We ran r2SCAN on InNi<sub>3</sub>Mg<sub>2</sub> in R-3m and found that its average DOS within approximately ±0.2 eV of the Fermi level is 0.610 states/eV per atom, its direction-averaged Drude plasma frequency is 3.642 eV, its free-carrier plasma energy in the ab plane is 3.155 eV, its ω<sub>p</sub> ∥ c is 4.459 eV, its direction-averaged ρλ is 15.36 10⁻¹⁶ Ω m² and its in-plane ρλ product is 19.95 10⁻¹⁶ Ω m².

We ran PBEsol+SOC on ScGd<sub>3</sub>O in Pm-3m ((001)-plane biaxial strain: -1.2%) (remark: not the ground state) and found that its average DOS within approximately ±0.2 eV of the Fermi level is 1.032 states/eV per atom, its maximum local spin moment is 6.817 μB and its highest atom-resolved orbital moment m<sub>L</sub> in absolute value is 0.057 μB.

When IrLaSb<sub>2</sub> in P4/nmm is calculated with LDA, the average DOS within approximately ±0.2 eV of the Fermi level is 0.600 states/eV per atom.

We ran optB88-vdW on Pt<sub>4</sub>MoW in P4/mmm (ε = +2.4% along [001], all other strain components zero) and found that its average DOS within approximately ±0.2 eV of the Fermi level is 0.721 states/eV per atom, its energy difference ΔE with respect to the unstrained lattice is 10.67 meV/atom and its uniaxial normal stress (compression negative) is 8.814 GPa.

When SnGdC in P4/nmm (lattice fixed to that of GdSnO) is calculated with HSE06, the average DOS within approximately ±0.2 eV of the Fermi level is 0.504 states/eV per atom and the maximum local spin moment is 6.950 μB.

We ran r2SCAN on CaPdSi in P4/nmm and found that its average DOS within approximately ±0.2 eV of the Fermi level is 0.568 states/eV per atom, its direction-averaged Drude plasma frequency is 4.625 eV, its free-carrier plasma energy in the ab plane is 5.278 eV, its ω<sub>p</sub> ∥ c is 2.908 eV, its direction-averaged ρλ is 12.55 10⁻¹⁶ Ω m² and its in-plane ρλ product is 9.659 10⁻¹⁶ Ω m².

When alpha-WB in I41/amd is calculated with HISS, the average DOS within approximately ±0.2 eV of the Fermi level is 0.234 states/eV per atom.

When AgBa<sub>2</sub> in I4/mcm (lattice fixed to that of Ca<sub>2</sub>Ag) is calculated with r2SCAN, the average DOS within approximately ±0.2 eV of the Fermi level is 0.893 states/eV per atom, the direction-averaged Drude plasma frequency is 3.611 eV, the free-carrier plasma energy in the ab plane is 3.640 eV, the ω<sub>p</sub> ∥ c is 3.551 eV, the direction-averaged ρλ is 17.18 10⁻¹⁶ Ω m² and the in-plane ρλ product is 17.35 10⁻¹⁶ Ω m².

We ran LDA on VTa3Nb2C3 in P3m1 (remark: doubtful) and found that its average DOS within approximately ±0.2 eV of the Fermi level is 0.370 states/eV per atom.

We ran rev-vdW-DF2+SOC on HfAl2Mn3 in P4/mmm and found that its average DOS within approximately ±0.2 eV of the Fermi level is 1.140 states/eV per atom and its highest atom-resolved orbital moment m<sub>L</sub> in absolute value is 0.055 μB.

When ZnTi<sub>2</sub>Ge in I4/mmm is calculated with HSE12, the average DOS within approximately ±0.2 eV of the Fermi level is 0.403 states/eV per atom and the mean Fermi speed is 5.699 10⁵ m/s.

We ran WC on CdInIr<sub>2</sub> in P4/mmm and found that its average DOS within approximately ±0.2 eV of the Fermi level is 0.292 states/eV per atom and its mean Fermi speed is 7.915 10⁵ m/s.